Calculated properties

Al (Fm-3m, No. 225), Cu-F complex (substitutional Cu and off-center substitutional F on two Al sites), supercell of 108 sites, pair distance 3.34 Å, ideal sites 2.82 Å apart, 1 shared host neighbour, F with 3 neighbouring Al / DFT-r2SCAN / shortest fluorine-aluminum distance 1.93 Å / distance of the fluorine atom from its nominal lattice position 1.50 Å
the reaction Ni(CH3CH(CH3)NCHCHNC(CH3)CH3)(iPr-dad)* → Ni(iPr-dad)* + CH3CH(CH3)NCHCHNC(CH3)CH3* on Al/Ni-terminated NiAl(110), iPr-dad: 1,4-diisopropyl-1,4-diazabutadiene / harmonic transition-state theory on RPBE//rev-vdW-DF2 (remark: the barrier may be far too high, as the path may not begin at the reactant's lowest pose) / log10 k<sub>f</sub>(200 °C) in s⁻¹ 2.5 / log10 k<sub>f</sub>(300 °C) in s⁻¹ 4.2 / log10 k<sub>f</sub>(400 °C) in s⁻¹ 5.5 / log10(k<sub>rev</sub>/s⁻¹) at 300 °C, per site at unit coverages -8.8
reaction Ir(EtCp)(cod)* → Ir(cyclo[CCH2CH2CHCHCH2CH2CH])(EtCp)* + H* on Ir(111) precovered with 5.0 O per nm², 1.61 nm² cell, cod: 1,5-cyclooctadiene / RPBE//rev-vdW-DF2 (remark: the barrier may be too high, as the path starts above the reactants' lowest state) / forward activation barrier from the adsorbed reactant 1.60 eV / TS energy shift, covered minus clean surface, gas-referenced 0.36 eV
tetragonal MoSi<sub>2</sub>, no grain boundaries, completely diffuse surface scattering, orientation average / PBEsol + a Boltzmann size-effect model (remark: not checked against measurements; its bulk resistivity comes from a calculation that missed its lab check) / film resistivity ρ at t = 5 nm, T = 295 K 64.2 micro-ohm cm / film resistivity ρ at t = 10 nm, T = 295 K 41.7 micro-ohm cm / film resistivity ρ at t = 20 nm, T = 295 K 29.1 micro-ohm cm / film resistivity ρ at t = 50 nm, T = 295 K 20.9 micro-ohm cm
an isolated pair of neutral Hf atoms, lowest electronic state found, relative to the separate atoms / scalar-relativistic Hartree-Fock (remark: not checked against measurements; lacks spin-orbit coupling, which matters here) / interatomic potential at 1.1 Å 160.8 eV / interatomic potential at 1.2 Å 102.1 eV / interatomic potential at 1.3 Å 66.09 eV / interatomic potential at 1.4 Å 42.82 eV / interatomic potential at 1.5 Å 27.70 eV / interatomic potential at 1.6 Å 18.02 eV
clean ruthenium (0001) surface, ordered monolayer of the carboxylic acid C13H26O2 (R-COOH → RCOO* + ½ H2, R = dodecyl), areal density 5.29 nm⁻², 1-molecule supercell / optB88-vdW on rev-vdW-DF2 geometries (remark: this kind of calculation missed its lab check; such changes were mostly too negative; noisy by about 0.05 eV) / work-function modification Δϕ due to the coating -1.84 eV
the gas-phase dissociative ionization e⁻ + Se(OEt) → Se + OEt⁺ (rearranged) + 2 e⁻ / r2SCAN-D4//ωB97X-D3(BJ) (remark: not checked against measurements) / thermochemical onset at 0 K 8.77 eV
C on Se's site in free-standing monolayer GaSe / DFT-HSE06 (remark: such sites, shapes and spins missed their lab check) / total magnetic moment (spin only) in charge state 0 0.0 Bohr magnetons / nearest-neighbour C–Ga distance in charge state 0 1.91 Å / C Bader charge, charge state 0 -1.50 e / total magnetic moment (spin only) in charge state -1 1 Bohr magnetons / nearest-neighbour C–Ga distance in charge state -1 1.96 Å / C Bader charge, charge state -1 -1.25 e
CO<sub>2</sub>/α-cristobalite SiO<sub>2</sub>(101) with 4.9 Si–CH<sub>3</sub> nm⁻², 0.61 intact molecules per nm² / r2SCAN+rVV10 (remark: not checked against measurements; at best metastable, as a reacted form is lower in r2SCAN+rVV10) / E<sub>slab</sub>+ads − E<sub>slab</sub> − E<sub>ads</sub>,free -0.25 eV
the gas-phase protolysis ScCp3 + HCOOH → Sc(HCOO)Cp2 + CpH / ωB97M-V//ωB97X-D3(BJ) / Eckart tunneling correction factor for the highest transition state at 100 °C 1 / Eckart tunneling correction factor for the highest transition state at 200 °C 1 / Eckart tunneling correction factor for the highest transition state at 300 °C 1 / Eckart tunneling correction factor for the highest transition state at 400 °C 1
IrAl (Pm-3m, No. 221), Ir interstitial / PBEsol + dilute-defect thermodynamics (remark: not checked against measurements; a host atom left its site as it relaxed; may not be converged with the cell's size; defects are too plentiful for the dilute model) / low-T effective defect formation energy, E<sub>f</sub>^eff, for the on-stoichiometry crystal 8.20 eV
P21/c monoclinic HfO<sub>2</sub> with cation-site Nb (3.12%) and anion-site N (1.56%), fully relaxed Hf<sub>31</sub>NbO<sub>63</sub>N supercell, one special quasi-random structure / r2SCAN+rVV10 / ECN(N) 3.5 / average bond length of N 2.103 Å
amorphous InGaZnO<sub>4</sub> with an OH coverage of 6.9 nm⁻², etch step *In + *OH + HF(g) + NH3(g) → *In-F + H2O(g) + NH3(g) (HF turning OH into H2O, with NH3 as the proton's relay, with its F going to In), cell area 1.16 nm² / RPBE//r2SCAN+rVV10 (remark: not checked against measurements; a barrierless path may exist; a higher saddle may lie on the way; one patch of a glass that a learned potential made; the saddle covers only a later part of the step; the saddle covers only part of the step; the surface is metastable, as it has a lower form) / backward barrier from the adsorbed product state -0.04 eV
Si in place of Zr at the 180° domain wall on (100) in polar orthorhombic (Pca21) ZrO2, with the tetragonal pattern kept and the polar layers in register, charge 0, defect at (0, 0, 0) of the non-polar parent's cell, one defect per 51 Å² of wall, wall moving with oxygen staying in its cation tetrahedron / PBEsol on r2SCAN+rVV10 geometries (remark: not checked against measurements; the defect partly reverses its neighbours; the wall slides freely from some places; the fixed cell favours places midway through a step; depends on the cell's width; a well on the path isn't counted; only estimated from the clean wall's barrier) / highest overall energy barrier for domain-wall motion past the defect in the easier direction 0.574 eV / maximum cumulative energy rise as the domain wall passes the defect, harder direction 0.977 eV
Cl interstitial in amorphous Ga<sub>2</sub>O<sub>3</sub>, at a site where it rests at charge -1 as a chloride ion, with Cl bonded to Ga at 2.30 Å, Fermi level at the conduction band minimum, against ½Cl2 / DFT-HSE06 (remark: a learned potential made the glass; not checked against measurements; one site in one model) / defect formation energy, q = -1 -1.04 eV
the reaction Ti(NH2)Cl2* → Ti(HCl)(NH)Cl* on N/Ti-terminated TiN(100) / r2SCAN+rVV10//rev-vdW-DF2 (remark: the same calculation in rev-vdW-DF2 missed its lab check) / forward activation barrier from the adsorbed reactant 2.65 eV
bare Mo(110) surface, Cu atom (in C10H14CuO4; bonded to O and C, and to 3 Mo of the surface) of the adsorbed product of the step Cu(acac)2 → Cu(acac)* + acac*, coverage 0.89 × 10¹⁴ cm⁻² / RPBE ΔSCF on r2SCAN+rVV10 geometries (remark: not checked against measurements; the product may have lower forms; less sure for a transition metal in a compound) / core-level Cu 2p3/2 binding-energy shift (relative to Cu bonded to 2 O and 2 C in gaseous Cu(hfac)(vtms), after adding the adsorbate-free surface's work function) -2.42 eV
gas-phase reaction W(CO)5(SMe2) → W(CO)4(SMe2) + CO / PBE0-D3(BJ) (remark: this method missed its lab check) / bond dissociation enthalpy (BDE) at 298 K 185.9 kJ mol⁻¹ / reaction entropy at 298 K and 1 bar 157 J/(mol K)
amorphous Al2O3 with 7.2 OH per nm², band of the bend of OH bonded to Al (mixed with the Al-O stretch of OH bonded to Al; the higher in wavenumber of 2 such; 2 modes per cell), 1.1 nm² cell / r2SCAN+rVV10 (remark: such values missed their lab check in r2SCAN+rVV10; one small patch, and a learned potential made the glass) / ν̃_harm of the band's lowest-wavenumber component 729 cm⁻¹ / harmonic wave number of the uppermost mode in the band 754 cm⁻¹
clean, distorted cubic TaN(100) surface, surface Ta atom (bonded to 5 N, and to O of the adsorbate; 0.5 Å below the adsorbate-free surface's top heavy atom; one of 2 alike) beside reacted H2O2 (split into 2 × OH (on Ta)), coverage 0.65 × 10¹⁴ cm⁻² / PBEsol ΔSCF on r2SCAN+rVV10 geometries (remark: its lab check passed, but had no case like this; the thin slab distorts; the surface is metastable, as it has a lower form; the slab is probably too thin, so it may be 0.4 eV off; its calibration, in a metal, may not carry over; other products may be lower) / Ta 4f7/2 binding energy (referenced to the Fermi level, calibrated to one measured line) 23.96 eV
BaIr<sub>2</sub>Si<sub>2</sub> (P2<sub>1</sub>/c, No. 14), r2SCAN-relaxed structure, b < c < a / r2SCAN + spin-orbit coupling + Boltzmann transport with a constant mean free path (remark: not checked against measurements) / transverse ordinary magnetoresistance Δρ/ρ<sub>0</sub> (three-axis mean, B × mean free path = 100 T·nm) 1.6 % / transverse ordinary magnetoresistance Δρ/ρ<sub>0</sub> (three-axis mean, B × mean free path = 1000 T·nm) 53 % / longitudinal orbital MR ratio [ρ(B) − ρ(0)]/ρ(0) at Bℓ = 100 T nm, three-axis mean 0.58 % / longitudinal orbital MR ratio [ρ(B) − ρ(0)]/ρ(0) at Bℓ = 1000 T nm, three-axis mean 14 %
the gas-phase ion-pair formation e⁻ + TaCl4(OCH2CF3) → TaCl4⁺ + OCH2CF3⁻ + e⁻ / PBE0-D3(BJ)//ωB97X-D3(BJ) (remark: not checked against measurements) / thermochemical onset at 0 K 8.69 eV
non-crystalline In–Ga–Zn oxide with [In]:[Ga]:[Zn] = 5:1:6, O atom (bonded to 3 In; 3.79 Å from the defect) at an O vacancy (charge +2; the missing O was bonded to 4 In; nearest metals In at 1.8 Å, In at 2.2 Å, In at 2.2 Å, In at 2.8 Å and In at 3.6 Å) / DFT-r2SCAN (remark: such values missed their lab check; a learned potential made the glass; includes a lasting rearrangement of the glass) / ¹⁷O quadrupolar coupling constant C_Q 4.12 MHz / quadrupolar asymmetry 0.35
GaSb (F-43m), Mn on Ga's site at the intrinsic stacking fault on (111), charge -1 / DFT-r2SCAN / Bader charge of Mn at the site nearest the fault plane 0.77 e / nearest-neighbour distance of Mn at the site closest to the fault plane 2.686 Å / net atomic charge of Mn from Bader analysis, far from the fault 0.76 e / Mn nearest-neighbour distance far from the fault plane 2.677 Å
a single Zr adatom on monolayer MoS2 / DFT-PBEsol (remark: the same calculation in r2SCAN+rVV10 missed its lab check on barriers; the adatom is metastable, as it's lower once it enters or rearranges the surface; it may sink or react before it hops; assumes that the spin changes freely along the path) / hopping barrier along the easiest diffusion direction 0.667 eV
ordered Hf<sub>0.5</sub>Zr<sub>0.5</sub>O<sub>2</sub> (P2<sub>1</sub>, No. 4), Y incorporated on the Hf sublattice, chemically ordered alloy, growth conditions giving the lowest formation energy, Δμ(Y) = -8.3 eV, Δμ(Hf) = -9.21 eV with respect to elemental Y and Hf / r2SCAN with HSE06 band edges (remark: not checked against measurements) / defect formation energy ΔH<sub>D</sub>,q (q = +1, E<sub>F</sub> = E<sub>V</sub>) 1.30 eV / defect formation energy ΔH<sub>D</sub>,q (q = -1, E<sub>F</sub> = E<sub>V</sub>) 2.61 eV / defect formation energy with E<sub>F</sub> halfway between the VBM and CBM -0.24 eV
first transition state of Si-O bond breaking in the wet etching of SiO<sub>2</sub> by aqueous OH⁻ (cluster model Si(OSiH<sub>3</sub>)<sub>2</sub>(OCH<sub>3</sub>)-OSiH<sub>3</sub>), 3 further explicit waters, etchant at 1 mol/L, associative path; at this point: Si-O forms / B3LYP-D4/C-PCM / Si–O(leaving group) distance 1.632 Å / imaginary frequency magnitude 155 cm⁻¹ / length of the forming Si–O bond 2.446 Å / angle between the forming bond and the leaving-group bond 82 deg
transition state in the aqueous oxidation of the Ge-Ge bond of GeH(GeH3)(SiH3)-GeH3 (a cluster model of SiGe) by peracetic acid, 3 further explicit waters, etchant at 1 mol/L, one-step oxidation; at this point: 2 Ge-O bonds form, Ge-Ge breaks and O-O breaks / ωB97M-V/SMD//B3LYP-D4 (remark: probably too high, as this functional overestimates saddles with a long O-O bond) / WBI(Ge–Ge_leaving) 0.72 / q<sub>IAO</sub>(central Ge) 0.04 e / IAO-derived partial atomic charge on the Ge being displaced 0.39 e / Wiberg bond index of the forming Ge–O bond 0.17
pristine W(110), reaction [C5H14NSi]* + SiH(NMe2)3 → NMe2* + [C5H14NSi]SiH(NMe2)2* (SiH(NMe2)3 = tris(dimethylamino)silane) at a full inhibitor layer of (dimethylamino)trimethylsilane (bound by SiMe3(NMe2) → SiC5H14N* + ½ H2; 2.0 per nm²), surface cell area 1.48 nm², p = 10 Pa / transition-state theory on rev-vdW-DF2//r2SCAN+rVV10 (remark: not checked against measurements; from a constrained structure, not a true saddle; with estimated vibrations) / lg(k/s⁻¹) for the reaction starting from the adsorbed state, 250 °C -29.0
one W atom on free-standing monolayer 1H-WSe2 with O in place of one Se of the upper face / HSE06+rVV10 on r2SCAN+rVV10 geometries (remark: not checked against measurements; the top is a crossing of two electronic states; assumes that the spin changes freely; a lower state that displaces an atom of the sheet isn't counted) / penetration barrier through the sheet from the most stable site 2.50 eV
missing O atom at the (010) 180° domain wall of ferroelectric orthorhombic HfO<sub>2</sub> (space group Pca2₁), DW: locally Pbca (tetragonal pattern inverted, polar layers in register), charge: 0, defect position in nonpolar parent cell: (0.25, 0.75, 0.25), site: 3-fold O, DW area per defect: 106 Å² / PBEsol on r2SCAN+rVV10 geometries (remark: not checked against measurements) / binding energy of the defect to the domain wall, positive for attraction 0.013 eV / absolute domain-to-domain energy difference of the defect 0.001 eV
an isolated pair of neutral I and Au atoms, lowest electronic state found, relative to the separate atoms / scalar-relativistic r2SCAN (remark: not checked against measurements) / interatomic potential at 1.5 Å 35.65 eV / interatomic potential at 1.6 Å 21.91 eV / interatomic potential at 1.8 Å 6.929 eV / interatomic potential at 2 Å 0.550 eV / interatomic potential at 2.2 Å -1.942 eV / interatomic potential at 2.4 Å -2.673 eV